Calculated properties

r2SCAN predicts that La2Au7Al3 [P2/m] has a dNN(Au–Al) of 2.64 Å and a dNN(La–Au) of 3.20 Å.

r2SCAN gives MgZr3 [I4/mmm] a dNN(Mg–Zr) of 3.16 Å and a nearest-neighbour Zr–Zr distance of 3.16 Å.